Formula; Space group; Case; Functional; Result
LiZnP; F-43m; on the r2SCAN structure; LC-ωPBE; calculated smallest direct gap 7.12 eV
marcasite-type FeSe2; Pnnm; -; PBE0; total magnetic moment per atom 0.00 μB per atom